{"formula": "TbMn2Cu2Al8", "sg": "C2/m", "xc": "PBE", "atomic volume [Å³ per atom]": 15.3}